Simulation summary

Cs2PbCdBr3Cl3 (Pmmm, No. 47) by SevenNet-0 (machine-learned potential) (remark: doubtful: the cell and its end members may not have kept one structure) → energy of mixing from Cs2PbCdBr6 and Cs2PbCdCl6 in the P4/mmm structure -3.479 meV/atom